{"formula": "HfZrNiSi3", "sg": "Amm2", "case": "cell parameters taken from HfTiNiSi3", "xc": "GGA-PBEsol", "remark": "without LO-TO splitting", "maximum zone-center phonon frequency (no LO-TO splitting) [cm^-1]": 413}
{"formula": "ordered Mg0.4Cd0.4Hg0.2Te", "sg": "R3m", "case": "under 4.5 GPa pressure", "xc": "HSE", "remark": "without LO-TO splitting", "maximum zone-center phonon frequency (no LO-TO splitting) [cm^-1]": 303}
{"formula": "Y2AuZnSi2", "sg": "P-6m2", "xc": "SevenNet-0 (machine-learned potential)", "remark": "without LO-TO splitting", "maximum zone-center phonon frequency (no LO-TO splitting) [cm^-1]": 315}
{"formula": "Rb2ZrCl4Br2", "sg": "I4/m", "xc": "PET-OMat-S+D3(BJ) (machine-learned potential)", "remark": "without LO-TO splitting", "maximum zone-center phonon frequency (no LO-TO splitting) [cm^-1]": 301}
{"formula": "LiAgPb2I6", "sg": "R3", "xc": "r²SCAN", "remark": "without LO-TO splitting", "maximum zone-center phonon frequency (no LO-TO splitting) [cm^-1]": 164}
{"formula": "NaAg2GaCl6", "sg": "R3", "xc": "GGA-PBEsol", "remark": "without LO-TO splitting", "maximum zone-center phonon frequency (no LO-TO splitting) [cm^-1]": 278}
{"formula": "Y2ZrP3", "sg": "I4/mmm", "case": "(001)-plane biaxial strain: +0.5%", "xc": "GGA-PBEsol", "remark": "without LO-TO splitting", "maximum zone-center phonon frequency (no LO-TO splitting) [cm^-1]": 339}
{"formula": "pyrochlore La2Hf2O7", "measured": "highest zone-centre phonon = 755 cm⁻¹ (pyrochlore, powder, highest Raman-active mode, F2g, Raman spectroscopy)", "xc": "r2SCAN+D3(BJ)", "remark": "without LO-TO splitting", "maximum zone-center phonon frequency (no LO-TO splitting) [cm^-1]": 762}
{"formula": "IrAl5", "sg": "Pmmm", "case": "(010)-plane biaxial strain: +0.8%", "xc": "GGA-PBEsol", "remark": "without LO-TO splitting", "maximum zone-center phonon frequency (no LO-TO splitting) [cm^-1]": 397}
{"formula": "Cd6Te5Se", "sg": "Cm", "case": "(010)-plane biaxial strain: +1.5%", "xc": "bond-order (force field)", "remark": "without LO-TO splitting", "maximum zone-center phonon frequency (no LO-TO splitting) [cm^-1]": 198}
{"formula": "wurtzite CdSe", "sg": "P63mc", "case": "-1.5% biaxial strain in the (0001) plane", "xc": "GGA-PBEsol", "remark": "without LO-TO splitting", "maximum zone-center phonon frequency (no LO-TO splitting) [cm^-1]": 189}
{"formula": "TaVGe", "sg": "Imma", "xc": "GGA-PBEsol", "remark": "without LO-TO splitting", "maximum zone-center phonon frequency (no LO-TO splitting) [cm^-1]": 420}
{"formula": "rocksalt TiC", "sg": "Fm-3m", "xc": "HSE", "remark": "without LO-TO splitting", "maximum zone-center phonon frequency (no LO-TO splitting) [cm^-1]": 527}
{"formula": "KTlS3", "sg": "Cmc21", "xc": "PET-OMat-S (machine-learned potential)", "remark": "without LO-TO splitting", "maximum zone-center phonon frequency (no LO-TO splitting) [cm^-1]": 446}
{"formula": "MgPt", "sg": "P4/mmm", "xc": "PET-OMat-S (machine-learned potential)", "remark": "without LO-TO splitting", "maximum zone-center phonon frequency (no LO-TO splitting) [cm^-1]": 260}
{"formula": "Na2LaAgI6", "sg": "P-3m1", "xc": "r²SCAN", "remark": "without LO-TO splitting", "maximum zone-center phonon frequency (no LO-TO splitting) [cm^-1]": 159}